Calculated properties

Within r2SCAN meta-GGA, the (10-10) surface of Ca3SbN in P6_3/mmc is found to have a surface energy γ of 0.9 J/m².